Calculated properties

Within derived from AMSET without the carriers' screening of phonons (r²SCAN's bands fitted to HSE06's, with spin-orbit coupling), and from the phonons' Boltzmann equation (r²SCAN+U+rVV10), monoclinic TlCuO [P2_1/m] is found to have an n-type zT_max at 900 K with κ_lat extrapolated from 300 K of 1.25. GeTe [P63mc] was studied in r²SCAN+rVV10, where its formation energy from the elements equals 0.1 eV atom⁻¹. Experiment gives GeTe (R3m) a formation enthalpy of -33.5 kJ/mol. trigonal ordered Ge0.5Si0.5C [P3m1] (carriers: holes) was studied in PBEsol, with the gap widened to HSE06's, where its electronic part of the relative permittivity after widening the bandgap to that of HSE06 equals 6.9 and its total (electronic + ionic) dielectric constant with the gap shifted to that of HSE06 equals 10.1. TlF-I was studied in DFT-HSE06, where its calculated energy gap equals 3.8 eV. the tetragonal ThNi2Si2 (100) surface [P4/nmm] (spin polarisation off) was studied in DFT-r2SCAN, where its surface formation energy equals 1.8 J/m². The (11-20) surface of NiSn [P63/mmc] (no spin) was studied in DFT-r2SCAN, where its work function equals 4.6 eV. Within anisotropic Eliashberg theory in r²SCAN, hexagonal ZrPd2Be3 [P6/mmm] is found to have an anisotropic Eliashberg Tc (r2SCAN) of 22.7 K. cubic Sc3ZrC3O [Pm-3m] was studied in DFT-PBEsol, where its logarithmic average phonon frequency ω_log equals 47.2 meV, its clean-limit London penetration depth equals 54 nm, its intrinsic coherence length ξ0 equals 306 nm, its spread of SC gap Δ(k) over the FS equals 52 % and its λ⟨ω²⟩ equals 1173 meV². orthorhombic Ni3Pt13 [Amm2] was studied in DFT-r2SCAN, where its calculated energy gap equals 0.0 eV. trigonal Sc2Hf2C2NCl2 [P-3m1] (gap: HSE06, wavelength: 193, period: 100, width: 30, height: 150) was studied in r²SCAN, with independent particles, where its n (film, λ = 193 nm) equals 2.27 and its imaginary refractive index k of the film at 193 nm equals 1.44. triclinic Pb5Bi4Ge2Te13 [P1] was studied in r²SCAN+rVV10, where its mass per unit volume equals 7.43 g/cm3 and its cohesive energy equals 3.05 eV atom⁻¹. Within DFT-r2SCAN, tetragonal CrGeTaN4 [P4_122] is found to have a mass per unit volume of 8.05 g/cm3, a decomposition energy ΔEd (compound minus competing phases) of 15 meV per atom and a cohesive energy of 5.70 eV atom⁻¹. orthorhombic ZnSe2O5 [Pbcn] was studied in r²SCAN+D4, where its mass per unit volume equals 4.75 g/cm3 and its decomposition energy ΔEd (compound minus competing phases) equals -9 meV per atom. monoclinic ordered FeSe1.5S0.5 [P2_1] was studied in DFT-HSE06, where its calculated smallest direct gap equals 2.18 eV. CsLaNi4P4 [P4/nmm] was studied in DFT-r2SCAN, where its net magnetization equals 0.0 μB per atom. cubic MgAl4S7 [F-43m] was studied in DFT-r2SCAN, where its formation energy from the elements equals -1.3 eV atom⁻¹. Within DFT-r2SCAN, cubic CuP3 [Im-3] is found to have a mass per unit volume of 3.95 g/cm3, a cohesive energy of 3.54 eV atom⁻¹ and an electronic DOS g(EF) of 0.26 per eV per atom. trigonal Hg3Mo8Se16 [P-3m1] was studied in MPB, on r²SCAN+rVV10 with the gap of HSE06, where its smallest centre-to-centre separation of a waveguide pair at λ = 1550 nm equals 868 nm. monoclinic Be2Si3O8 [C2] (temperature: 300) was studied in Boltzmann equation in r²SCAN, where its isotropic average of the lattice thermal conductivity tensor at 300 K (Boltzmann transport, r2SCAN meta-GGA) equals 14.59 W/(m·K), its r2SCAN phonon thermal conductivity κph in the direction of poorest heat conduction at 300 K equals 9.61 W/(m·K), its κL,max/κL,min (r2SCAN, 300 K) equals 1.8, its mean fractional phonon linewidth ⟨Γ/ω⟩ at T = 300 K from r²SCAN equals 0.9 % and its ratio of coherence conductivity κc to total lattice thermal conductivity κL at 300 K (BTE with the r2SCAN functional) equals 3.00 %. Within DFT-r2SCAN, rhombohedral Hf14Zr2C9 [R-3m] is found to have an atomic volume of 16 A^3/atom. orthorhombic ZnAl2 [Cmcm] was studied in DFT-r2SCAN, where its intermediate-to-maximum principal plasma frequency ratio equals 0.90, its flat-surface solar absorptance equals 8 %, its visible light transmittance of a film 10 nm thick equals 9 %, its −ε′/ε″ (633 nm) equals 3.24, its reflectivity R(λ = 633 nm) equals 93 % and its ΔR between polarizations at 633 nm equals 0 points. Within DFT-r2SCAN, orthorhombic ordered AgIn0.5Al0.5Te2 [Pmn2_1] is found to have a mass per unit volume of 5.57 g/cm3, a decomposition energy ΔEd (compound minus competing phases) of 11 meV per atom and a cohesive energy of 3.00 eV atom⁻¹. Within a fit to the RPA's screening (on r²SCAN's bands), rhombohedral Mg3Al3N5 [R3m] is found to have a range-separation parameter μ of 1.33 Å⁻¹. Within DFT-r2SCAN, the monoclinic NaBiS2 (110) surface [C2/c] is found to have an IP of 4.7 eV.